{"formula": "C29H29NO8S2", "sg": "P1", "xc": "r2SCAN+rVV10", "electron occupation of the 2p subshell per nitrogen atom": 3.6, "mean energy of the filled nitrogen 2p states measured from the valence band edge [eV]": -4.58, "electron occupation of the 3p subshell per sulfur atom": 1.5, "mean energy of the filled sulfur 3p states measured from the valence band edge [eV]": -7.05}